Task: estimate the r²SCAN result for orthorhombic AgBaS3Y (space group Cmcm).
Answer: energy above hull (E_hull) 0.0 meV/atom, cohesive energy of the solid 4.89 eV atom⁻¹ and density 4.87 g/cm³

Q: What does r²SCAN give for orthorhombic Ca4Ga3Zn (space group Pmm2)?
A: The Fermi-level DOS projected onto Ca 3d orbitals (per eV per Ca atom) is 0.42, the Fermi-level DOS projected onto Zn 3d orbitals (per eV per Zn atom) is 0.008, the Fermi-level DOS projected onto Ga 4s orbitals (per eV per Ga atom) is 0.023 and the Fermi-level DOS projected onto Ga 4p orbitals (per eV per Ga atom) is 0.56.

Task: estimate the r2SCAN+U result for tetragonal CuMg30MnO32 (space group P4/mmm).
Answer: B0 167 GPa

Q: What does r²SCAN give for hexagonal GeNi2Yb (space group P63/mmc)?
A: The plasma frequency ωp is 4.67 eV, the vF,rms is 3.84 ×10⁵ m/s, the product of resistivity and mean free path is 9.21 ×10⁻¹⁶ Ω m², the minimum plasma frequency is 3.85 eV, the highest plasma frequency ωp in any direction is 5.03 eV and the ρλ along the most favorable axis is 8.13 ×10⁻¹⁶ Ω m².

Task: estimate the r2SCAN+U result for rhombohedral FeO6RhTl2 (space group R3).
Answer: Rh 4d orbital occupancy per atom 7.2, EF-referenced center of mass of the occupied Rh 4d partial DOS -2.43 eV, O 2p orbital occupancy per atom 4.9 and EF-referenced center of mass of the occupied O 2p partial DOS -3.84 eV

Q: What does HSE give for rhombohedral C6H12PN3 (space group R3m)?
A: The computed lowest direct bandgap is 5.23 eV and the computed band gap including spin-orbit coupling is 5.09 eV.

Q: What does r²SCAN give for Rb3Tl3HgF8 (space group R-3m)?
A: The mh* (ab plane) is 8.7 m_e and the hole effective mass along [001] is 9.9 m_e.

Task: estimate the r²SCAN result for tetragonal FePt9Y2 (space group P4/mmm).
Answer: computed band gap including spin-orbit coupling 0.00 eV

Task: estimate the r2SCAN+rVV10 shifted to the HSE06 gap result for monoclinic C15H14O7 (space group P21).
Answer: static refractive index n(0) 1.66, ε_inf 2.74, n at 589 nm 1.68, optical anisotropy Δn in the long-wavelength limit 0.049, Δn(589 nm) 0.057 and Abbe coefficient 33

Q: What does r2SCAN with spin–orbit coupling give for monoclinic C15H10CdO6 (space group P2/c)?
A: The magnitude of the valence-band spin splitting is 0.00 meV, the valence-band spin-splitting strength αv is 0.00 eV Å, the conduction-band spin splitting is 0.00 meV and the linear spin-splitting coefficient of the conduction band is 0.00 eV Å.

Task: estimate the r²SCAN result for rhombohedral Ge2Sr (space group R-3m).
Answer: Sr-site Vzz -4.38 ×10²¹ V/m², ηQ(Sr) 0.00, magnitude of the Sr quadrupole coupling constant 32.3 MHz, highest-frequency Sr NQR line 5.39 MHz, Ge-site Vzz -9.14 ×10²¹ V/m² and ηQ(Ge) 0.00

Task: estimate the r2SCAN+rVV10 result for orthorhombic Al2Ba3P4 (space group Pnma).
Answer: Al-site Vzz -0.85 ×10²¹ V/m², ηQ(Al) 0.66, magnitude of the Al quadrupole coupling constant 3.01 MHz and highest-frequency Al NQR line 0.842 MHz